crystal & space group & system & functional & result \\
\hline
Cd2Al2S2Se3 & P-3m1 & on the lattice of Mg2Al2S2Se3 & HSE06+D3(BJ) & calculated electronic band gap 1.44 eV \\
MgPb3SnTe5 & R3m & - & r²SCAN & calculated Eg^dir 0.877 eV \\